Task: estimate the r²SCAN+rVV10 result for BiCu₄O₄ (#1).
Answer: magnetization M 0.0 μ_B/atom

Task: estimate the r²SCAN+U result for CuO (Pbam).
Answer: magnetization M 0.0 μ_B/atom

Q: What does r²SCAN give for RaBaGe (#216)?
A: The magnetization M is 0.0 μ_B/atom.

Q: What does r²SCANh give for Y6O8(O2) (C2/m)?
A: The magnetization M is 0.0 μ_B/atom.

Q: What does r²SCAN+rVV10 give for RuSF₂ (#14) (remark: the magnetic order is undecided)?
A: The magnetization M is 0.1 μ_B/atom.

Task: estimate the r²SCAN result for Ru₃₄AlO₂ (#166).
Answer: magnetization M 0.0 μ_B/atom

Task: estimate the HSE06 result for La2FeMoO6 (P21/c).
Answer: magnetization M 0.8 μ_B/atom

Q: What does r²SCAN give for RhIn₂ (#225)?
A: The magnetization M is 0.0 μ_B/atom.

Task: estimate the vdW-DF-cx result for TlSbSeS (#11).
Answer: magnetization M 0.0 μ_B/atom

Q: What does r²SCAN+rVV10 give for Cu₂NiWS₆ (#4)?
A: The magnetization M is 0.0 μ_B/atom.

Task: estimate the r²SCAN result for Fe₆RhGaN₂ (#166) (remark: the magnetic order is undecided).
Answer: magnetization M 1.6 μ_B/atom

Q: What does r²SCAN give for GeN (#148)?
A: The magnetization M is 0.0 μ_B/atom.

Q: What does r²SCAN give for Co₄Si₃ (#161)?
A: The magnetization M is 0.1 μ_B/atom.

Q: What does HSE06 give for BaNi₆Cr₆GeO₁₈ (#148)?
A: The magnetization M is 0.0 μ_B/atom.

Q: What does r²SCAN+rVV10 give for CsZr₃F₁₃ (#186)?
A: The magnetization M is 0.0 μ_B/atom.

Task: estimate the r²SCAN result for Lu6CdSnO12 (R3).
Answer: magnetization M 0.0 μ_B/atom